- Th3Cu3Sb4 [I-43d]: r2SCAN shear modulus 31 GPa, modulus of elasticity 83 GPa
- LaBiO2S [I4mm]: r2SCAN+rVV10 computed minimum direct band gap 2.37 eV
- carborundum (SiC) [R-3m]: HSE06 computed minimum direct band gap 3.39 eV; vs experiment: SiC (cubic, F-43m): smallest direct gap 6.0 eV (300 K)
- B9C2N9 [P-6m2]: HSE06 computed E_g 0.1 eV
- LiGaO2 [Pmc21], (010) surface: r2SCAN+rVV10 semi-local DFT ionization potential (IP) 6.46 eV, semilocal electron affinity χ = E_vac − E_C 2.68 eV
- GaInCu2Te2Se2 [C2]: HSE06 computed E_g 1.0 eV
- ThGeS4 [P21/c]: r2SCAN+rVV10 computed E_g 2.2 eV
- Zn15Mg16BaTe32 [F222]: HSEsol energy relative to competing phases 40 meV per atom
- Be5MgSr3As6 [P31m]: r2SCANh enthalpy of formation -0.8 eV/atom
- Cs16Li16Co7O31BF [P1]: r2SCAN+U shear modulus 18 GPa, modulus of elasticity 48 GPa
- W8VO25 [P-1]: r2SCAN (remark: the magnetic order is undecided) largest site-resolved magnetic moment 0.64 Bohr magnetons, μ_0M 0.01 T, absolute spin polarisation at the Fermi level 40 %, FM stabilisation energy against the most favourable competing order 0.0 meV per magnetic atom
- samarium(III) oxide (Sm2O3) [P-3m1]: r2SCAN enthalpy of formation -3.7 eV/atom; vs experiment: Sm2O3 (phase not stated): formation enthalpy -1810 kJ/mol
- AlCsGeO4(100) surface [Pna21]: r2SCAN (remark: may be polar) E_surf 1.4 J/m2
- MgLi2Si2Te2Se4 [P1]: HSE06 computed minimum direct band gap 2.86 eV, computed E_gap with SO coupling 2.47 eV
- ZrMg3Li2O6 [C2/m]: HSE06 atomic volume 10 Å³/atom
- Pt15RuAsS15 [P1]: r2SCAN atomic volume 17 Å³/atom
- Pt5Mg3B(013) surface [Pmc21]: r2SCAN E_surf 1.6 J/m2
- Ni3Ga5GeSe12 [Cm]: r2SCAN+rVV10 enthalpy of formation -0.5 eV/atom
- Ca2Be19N14 [P1]: r2SCANh net magnetization 0.0 μB/atom
- caesium tellurate (Cs2TeO4) [Pnma], neutral oxygen monovacancy, O-rich: r2SCAN+rVV10 E_f 1.2 eV
- cuprous sulfate (Cu2SO4) [Fddd]: r2SCAN atomic volume 13 Å³/atom
- SnYNa [P-62m]: r2SCAN enthalpy of formation -0.5 eV/atom
- FeCaO2 [R-3m]: r2SCAN computed minimum direct band gap 0.98 eV
- dinickel boride (Ni2B) [Cmce], (010) slab, no spin: r2SCAN E_surf 2.6 J/m2
- NbBaCN [Cmce]: r2SCAN enthalpy of formation -0.7 eV/atom
- tungsten dinitride (WN2) [P63/mmc], interstitial hydrogen atom: the study of a defect (r2SCAN, against HSE06's band edges) defect formation energy at mid-gap under the most favorable growth conditions 3.18 eV
- Pb2Sc3N2(0001) surface [P-3m1]: r2SCAN (remark: on (0001), next to Pb) r2SCAN E_act for surface dissociation of H2 (gas-phase initial state) 1.44 eV, r2SCAN saddle-point energy for H2 dissociation 1.44 eV, r2SCAN dissociative adsorption energy of H2 (adjacent fragments) 0.92 eV
- CuPt8(100) surface [I4/mmm]: r2SCAN E_surf 2.0 J/m2
- BiRu4Hf3 [Im-3m]: r2SCAN+rVV10 (remark: with spin-orbit coupling) energy relative to competing phases 168 meV per atom
- Ta2MnCu3Rb6Se4S8(013) surface [Fddd]: r2SCAN E_surf 0.2 J/m2
- Re7InTe8Se8Cl32 [P1]: HSE06+D3 net magnetization 0.0 μB/atom
- Cd11GdO7NS4 [P1]: r2SCAN atomic volume 19 Å³/atom